Computed values

Q: What does PBEsol ΔSCF on r²SCAN+rVV10 geometries give for a Br atom (bonded to 3 Ir of the surface; Br-surface Ir 2.60 to 2.62 Å) of reacted SiBr4 (split into Br2Si (on Ir and O) and 2 × Br (on Ir)) on Ir(111), with a quarter layer of O in fcc hollows (2×2) (coverage 0.98 per nm²) (remark: its lab check passed, but had no case like this; other products may be lower)?
A: The Br 3d5/2 BE (vs. EF, one-point calibration to experiment) is 69.14 eV.

Task: estimate the DFT (PBEsol) result for a 4-atom Nb cluster on TiN(111), with a full layer of NH in the places of the next N (lowest form found, unreacted with the surface) (remark: the same calculation in r2SCAN+rVV10 missed its lab check; a much lower form may have been missed; a larger cell may hold a lower, longer shape; rests on an intact structure that is metastable against reacting with the surface; the program warned about an electronic state; an idealized termination).
Answer: binding energy per atom relative to free atoms (positive = bound) 6.03 eV

Q: What does LAK on r²SCAN geometries give for an O atom (bonded to 3 Ga and 1 Zn; 3.48 Å from the defect) at an O vacancy with one H 2.0 Å away (charge -1; as H on metal; the missing O was bonded to 1 In and 2 Ga; the metals nearest to the vacant site are Ga at 1.5 Å, In at 1.6 Å, Ga at 2.3 Å, Ga at 3.3 Å and Zn at 3.6 Å) in amorphous InGaZnO_x (In/Ga/Zn molar ratio 1/4/1) (remark: such values missed their lab check; a learned potential made the glass; metals trap two of the electrons, and in HSE06 such forms are almost never as stable as charge +1)?
A: The ¹⁷O C_Q is 3.50 MHz.

Task: estimate the PBEsol on HSE06 geometries result for the carbon-potassium pair (C_Si–Kᵢ) in α-quartz SiO₂ (space group P3₂21) (charge 0, spin 1/2, about C1 symmetry, nucleus: Si with 4 O at 1.60 to 1.62 Å, 2.86 Å from the atom with the most spin) (remark: the isotropic part lacks core polarization).
Answer: isotropic HFCC of ²⁹Si -48.6 MHz and A_dip(²⁹Si) (A∥ = A_iso + 2A_dip) -3.43 MHz

Task: estimate the rev-vdW-DF2 result for the step Ni(CH₂CHCH₂)₂* + H* → Ni(CH₂CHCH₂)* + CH₃CHCH₂* on the Ni-terminated δ-Ni₂Si(100) surface (axis setting b < a < c) (remark: this method puts whole depositions too far uphill).
Answer: reaction energy for separately adsorbed reactants and products -0.56 eV

Q: What does ωB97M-V//ωB97X-D3(BJ) give for Zr(NH₂)₂Cl₂ + NH₃ → Zr(NH₂)₃Cl + HCl (gas-phase protonolysis) (remark: this method missed its lab check on transition metals' reaction enthalpies)?
A: The ΔHr(T = 298 K) is 92.6 kJ/mol, the Gibbs free energy of the products relative to the reactants at 100 °C and 1 bar is 95.3 kJ/mol, the Gibbs free energy of the products relative to the reactants at 200 °C and 1 bar is 95.3 kJ/mol, the Gibbs free energy of the products relative to the reactants at 300 °C and 1 bar is 95.1 kJ/mol and the Gibbs free energy of the products relative to the reactants at 400 °C and 1 bar is 94.7 kJ/mol.

Q: What does DFT (r2SCAN) give for P on Si's site next to P on Si's site in ZrSiO4 (space group I41/amd) (charge 0) (remark: such values missed their lab check)?
A: The initial-state Si 2p core-level shift ΔEB with respect to the perfect crystal for the atom at 4.0 Å from the defect centre is 0.03 eV, the initial-state O 1s core-level shift ΔEB with respect to the perfect crystal for the atom at 4.1 Å from the defect centre is 0.90 eV and the O 1s ΔBE (initial state, defective minus perfect crystal, 2-atom average at 4.4 Å from the defect center) is -0.23 eV.

Task: estimate the DLPNO-CCSD(T)/CBS//B3LYP-D4 plus ωB97M-V/SMD solvation result for the oxidation of the silicon model compound SiH(SiH₃)₂–H at the Si–H bond with HO₂⁻ in water (explicit solvation by 4 extra waters, 1 molar etchant, oxidation in more than one elementary step) (remark: this method missed its lab check; the change with temperature is unreliable).
Answer: log10 of the pseudo-first-order Eyring rate constant per bond in s⁻¹ at 80 °C and 1 mol/L etchant 1.0

Q: What does hybrid DFT (HSE06) give for the oxygen-oxygen pair (Oᵢ–Oᵢ) in ZnGaInO₄ (space group P2/m) (ordered cation arrangement, net magnetization 0 μB (q = +2), 1 μB (q = +1), local-minimum rather than ground-state structure for q = +2) (remark: a lower electronic state was found; one charge is never the lowest (negative U); the pair isn't bound at some charges; from an extrapolated curve; such values missed their lab check)?
A: The lattice relaxation energy in charge state +1, starting from the relaxed structure of charge state +2 is 3.76 eV.

Task: estimate the PBEsol on HSE06 geometries result for the zirconium-zirconium pair (Zr_Al–Zr_Al) in α-Al₂O₃ (space group R3̄c) (charge +1, spin 1/2, about D3 symmetry).
Answer: total spin-up minus spin-down population of the Al atoms 0.02 electrons, total spin-up minus spin-down population of the O atoms 0.30 electrons and total spin-up minus spin-down population of the Zr atoms 0.67 electrons

Task: estimate the r²SCAN+rVV10 result for the etch step *Sn + *OH + HCl(g) + H2O(g) → *Sn-Cl + H2O(g) + H2O(g) (HCl turning OH into H2O, with H2O as the proton's relay) on hydroxylated rutile SnO2(110), with 4.7 terminal OH and 4.7 bridging OH per nm² (1.29 nm² surface cell) (remark: sensitive to the slab's thickness).
Answer: energy of the highest occupied state of the initial slab, referenced to vacuum -7.49 eV, slab LUMO energy vs. vacuum before the reaction step -5.20 eV, highest occupied eigenvalue of the reacted slab, referenced to the vacuum level, with no gas-phase products present -7.62 eV and bottom of the slab's unoccupied states relative to vacuum at the end of the step, with any evolved gas removed -5.41 eV

Task: estimate the ωB97M-V//ωB97X-D3(BJ) result for MgH(NiPr₂)⁺(g) → Mg(NiPr₂)⁺(g, rearranged) + H(g) (remark: not checked against measurements).
Answer: ΔE of dissociation at 0 K 2.48 eV